First-principles data

compound, space group, method, remark, net spin moment [μ_B/atom]
AsFeInO₅Th₂, "P2₁/m, No. 11", r2SCAN, -, 0.00
Cu₃O₁₉Ta₇, "P6₃/m, No. 176", r2SCAN, -, 0.00
ClCsO₆Ru, "P2₁, No. 4", r2SCAN, -, 0.00
HfIrO₆Pt, "Pmn2₁, No. 31", r²SCAN+rVV10, the magnetic order is undecided, 0.02